HSE06 hybrid DFT run on diamond cubic Si (Fd-3m, #227), substitutional Ni dopant (NiSi), charge -2, spin 1, about C3v symmetry, nucleus: Si with 4 Si at 2.36 Å, 5.9 Å from the atom with the most spin, mean of 6 alike (remark: the isotropic part lacks core polarization) finished: ²⁹Si principal hyperfine coupling constant (smallest in magnitude) = -10.7 MHz, ²⁹Si hyperfine parameter A2 (principal values ordered by magnitude) = -10.9 MHz, ²⁹Si A-tensor eigenvalue of greatest magnitude = -14.9 MHz
HSE06 hybrid DFT run on sinoite (Si2N2O), O-H pair (O(N)–H(i)), charge -1, spin 1/2, about C1 symmetry, nucleus: Si with 1 O at 1.63 Å and 3 N at 1.73 Å, 4.99 Å from the atom with the most spin (remark: this charge is never the stable one; the isotropic part lacks core polarization) finished: ²⁹Si principal hyperfine coupling constant (smallest in magnitude) = -23.2 MHz, ²⁹Si hyperfine parameter A2 (principal values ordered by magnitude) = -23.6 MHz, ²⁹Si A-tensor eigenvalue of greatest magnitude = -27.4 MHz
HSE06 hybrid DFT run on zinc-blende SiGe, C-vacancy pair (CSi–VSi), an ordered alloy, charge -1, spin 1/2, about Cs symmetry, nucleus: Si with 4 Ge at 2.40 to 2.45 Å, 4.33 Å from the atom with the most spin, mean of 2 alike (remark: the ground state is unsure; may be spin-contaminated; the isotropic part lacks core polarization) finished: ²⁹Si principal hyperfine coupling constant (smallest in magnitude) = -23.5 MHz, ²⁹Si hyperfine parameter A2 (principal values ordered by magnitude) = -24.4 MHz, ²⁹Si A-tensor eigenvalue of greatest magnitude = -38.1 MHz
HSE06 hybrid DFT run on alpha-quartz SiO2 (P3221, #154), Zn replacing Si (ZnSi), charge -1, spin 1/2, about C2 symmetry, nucleus: Si with 4 O at 1.60 to 1.61 Å, 4.1 Å from the atom with the most spin, mean of 2 alike (remark: the isotropic part lacks core polarization) finished: ²⁹Si principal hyperfine coupling constant (smallest in magnitude) = -0.54 MHz, ²⁹Si hyperfine parameter A2 (principal values ordered by magnitude) = -0.56 MHz, ²⁹Si A-tensor eigenvalue of greatest magnitude = -1.28 MHz
HSE06 hybrid DFT run on 4H-SiC, Cl replacing C (ClC), 4H polytype, charge 0, spin 1/2, on the hexagonal site of C, about Cs symmetry, nucleus: Si with 3 C at 1.83 Å, 1 Cl at 2.51 Å and 3 Si at 2.63 to 2.64 Å, with the most spin (remark: the isotropic part lacks core polarization) finished: ²⁹Si principal hyperfine coupling constant (smallest in magnitude) = -99.1 MHz, ²⁹Si hyperfine parameter A2 (principal values ordered by magnitude) = -99.1 MHz, ²⁹Si A-tensor eigenvalue of greatest magnitude = -240 MHz
HSE06 hybrid DFT run on β-Si3N4, vacancy-H pair (V(N)–H(i)), charge +1, spin 1/2, on the N site with 3 Si at a mean 1.73 Å, about Cs symmetry, nucleus: Si with 1 H at 1.54 Å and 3 N at 1.70 to 1.71 Å, 3.38 Å from the atom with the most spin (remark: this charge is never the stable one; the isotropic part lacks core polarization) finished: ²⁹Si principal hyperfine coupling constant (smallest in magnitude) = -227 MHz, ²⁹Si hyperfine parameter A2 (principal values ordered by magnitude) = -228 MHz, ²⁹Si A-tensor eigenvalue of greatest magnitude = -298 MHz